Simulation summary

crystal, space group, system, method, remark, result
CuGa3As2Te2, P-4m2, As on Te's site, r2SCAN+rVV10 with HSE06 band edges, -, transition level above valence band (0/-1) 0.04 eV; transition level below conduction band (0/-1) 0.90 eV
Hf3Ni4Bi4, "I-42m, No. 121", "C incorporated on the Bi sublattice (C_Bi), site 4e at 0 0 0.27, in the growth that favours it most", r2SCAN with HSE06 band edges, -, formation energy with Fermi level at valence band top (charge +3) 6.28 eV; formation energy with Fermi level at valence band top (charge +2) 5.87 eV; formation energy with Fermi level at valence band top (charge +1) 5.55 eV; formation energy with Fermi level at valence band top (charge 0) 5.84 eV; formation energy with Fermi level at valence band top (charge -1) 6.40 eV
ZnBeTe2, "Pmn21, No. 31", "Al incorporated on the Be sublattice (Al_Be), in the growth that favours it most", r2SCAN+rVV10 with HSE06 band edges, -, formation energy with Fermi level at valence band top (charge +1) -0.68 eV; formation energy with Fermi level at valence band top (charge -1) 3.75 eV
NaBH4, P42/nmc, Mg on Na's site, r2SCAN with HSE06 band edges, further charges may be stable, emission width at 300 K (hole capture at charge -1) 0.75 eV
Cu2CdSiSe3S, "Cm, No. 8", "vanadium incorporated on the Cu sublattice, in the growth that favours it most", r2SCAN with HSE06 band edges, -, formation energy with Fermi level at valence band top (charge +2) 0.83 eV; formation energy with Fermi level at valence band top (charge +1) 1.23 eV; formation energy with Fermi level at valence band top (charge 0) 2.86 eV; formation energy with Fermi level at valence band top (charge -1) 4.92 eV
InGaZnO4, "P2/m, No. 10", "Al-N pair (Al_Ga–N_O), an ordered alloy", HSE, Al_Ga–N_O(+5) may not be converged, net spin moment (charge +5) 0 μB
Ag2Zn3F8, "C2/m, No. 12", "F vacancy (V_F), site 8j at 0.1 0.22 0.19", r2SCAN with HSE06 band edges, -, transition level above valence band (+1/-1) 2.53 eV; transition level below conduction band (+1/-1) 1.07 eV
Rb2Mo2O5(C2O4)2·2H2O, "P21/c, No. 14", -, r2SCAN+rVV10, -, energy of formation -1.60 eV per atom